First-principles data

With LDA (VWN), we obtain for InSiTe3 (P-31m) a calculated widest gap in the density of states around E_F of 0.302 eV and a calculated energy of the lowest unoccupied state relative to the highest occupied state of 0.302 eV.